First-principles data

At the r²SCAN+rVV10 level, Sr2MgSe3 (Pnma) shows an energy of formation of -2.03 eV per atom. According to r²SCAN, SrAgGa₃ (Cmcm, No. 63) has an energy of formation of -0.42 eV per atom. According to r²SCAN, Hf4NbZn3 (P4/mmm) has an energy of formation of -0.16 eV per atom. At the r²SCAN+rVV10 level, Ag₃TaS₄ (P-43m, No. 215) shows an energy of formation of -0.52 eV per atom.